Simulation summary

a threefold-coordinated Si with two C and one N neighbours and an unpaired dangling bond, near the nitrided SiO2/4H-SiC(11-20) interface (0.6 Å into the 4H-SiC from interface 2, total charge 0, reaction: Si-H → bare Si + H in a nearby bond) was studied in r2SCAN + transition-state theory with a kT/h prefactor (remark: one path at one site in one model; the bonds that change differ from those named; the same calculation in HSE06 missed its lab check), where its decadic logarithm of the forward rate constant in 1/s, corrected for zero-point energy, at 125 °C equals -25.5, its decadic logarithm of the forward rate constant in 1/s, corrected for zero-point energy, at 400 °C equals -9.6, its log10 of the ZPE-corrected reverse rate constant in s⁻¹ at 125 °C equals 8.7 and its log10 of the ZPE-corrected reverse rate constant in s⁻¹ at 400 °C equals 10.6. A Si dangling bond (backed by two Si and one Ge, a model of the Pb1 centre) near the interface of SiO₂ on pseudomorphic Si₀.₇₅Ge₀.₂₅(001) with the in-plane lattice constant of Si (1.0 Å into the Si0.75Ge0.25 from interface 1, total charge 0, reaction: Si• + HCl → Si-Cl + H) was studied in r2SCAN+rVV10 + transition-state theory with a kT/h prefactor (remark: one path at one site in one model; a route with other bond changes is lower; not checked against measurements), where its decadic logarithm of the forward rate constant in 1/s, corrected for zero-point energy, at 125 °C equals -5.0, its decadic logarithm of the forward rate constant in 1/s, corrected for zero-point energy, at 400 °C equals 2.6, its log10 of the ZPE-corrected reverse rate constant in s⁻¹ at 125 °C equals 9.1 and its log10 of the ZPE-corrected reverse rate constant in s⁻¹ at 400 °C equals 10.9. an unbroken, regular In-O bond in the vicinity of the a-SiO₂-on-a-InGaZnO₄ interface (model no. 2) (0.4 Å into the amorphous SiO2 from interface 1, total charge 0, reaction: In-O + H2O → In-OH + H-O) was studied in r2SCAN + transition-state theory with a kT/h prefactor (remark: one path at one site in one model; the bonds that change differ from those named; an end point may not be fully relaxed; the start differs between HSE06 and r2SCAN; not checked against measurements), where its decadic logarithm of the forward rate constant in 1/s, corrected for zero-point energy, at 125 °C equals -5.3 and its decadic logarithm of the forward rate constant in 1/s, corrected for zero-point energy, at 400 °C equals 2.4. an N dangling bond (backed by three Ga) near the interface of Si3N4 on the polar faces of GaN (1.0 Å into the GaN from interface 2, the N face, (000-1), of GaN against Si3N4, total charge 0, reaction: among the atoms of N• + H2, a step that breaks N-Si and forms N-H and Si-N) was studied in RPBE + transition-state theory with a kT/h prefactor (remark: one path at one site in one model; a more direct path may be much lower; not checked against measurements), where its decadic logarithm of the forward rate constant in 1/s, corrected for zero-point energy, at 125 °C equals 0.7 and its decadic logarithm of the forward rate constant in 1/s, corrected for zero-point energy, at 400 °C equals 5.9.